With HSE06 ΔSCF on r2SCAN+rVV10 geometries, we obtain for a surface Ga atom (bonded to 4 O, and to Cl of the adsorbate; 0.3 Å below the adsorbate-free surface's top heavy atom) beside intact adsorbed MoO2Cl2 on bare β-Ga2O3(010) (coverage 0.73 per nm²) (remark: its lab check passed, but had no case like this; the surface is metastable, as it has a lower form; at best metastable, as a reacted form is lower) a Ga 2p3/2 binding energy shift relative to the substrate peak of -0.01 eV.

With HSE06 ΔSCF on r2SCAN+rVV10 geometries, we obtain for a surface Ga atom (bonded to 3 N, and to O of the adsorbate; 1.9 Å below the adsorbate-free surface's top heavy atom) beside reacted O3 (split into H2NO (with NH2 from the slab, with no bond to the surface) and O2 (on Ga)) on GaN(10-10) with 1 ML of NH2 on Ga and 1 ML of H on N (1 ML = one per top-layer atom of that element) (coverage 1.01 per nm²) (remark: its lab check passed, but had no case like this; other products may be lower) a Ga 2p3/2 binding energy shift relative to the substrate peak of 0.20 eV.

With r2SCAN ΔSCF on r2SCAN+rVV10 geometries, we obtain for a Ga atom (in C2H5Ga; bonded to C, and to 3 O of the surface) of the adsorbed product of the step O-H* + O-GaEt2* → (O)2GaEt* + C2H6 (earlier: GaEt3 binds at O-H and loses Et as C2H6) on amorphous InGaZnO4 bearing 6.9 OH groups per square nanometer (coverage 0.86 per nm²) (remark: its lab check passed, but had no case like this; one small patch, and a learned potential made the glass; the surface is metastable, as it has a lower form; the product may have lower forms) a Ga 2p3/2 binding energy shift relative to the substrate peak of 0.38 eV, a Ga 2p3/2 initial-state shift vs. the substrate line of 0.25 eV and a final-state contribution to the Ga 2p3/2 core-level shift relative to the substrate peak of 0.13 eV.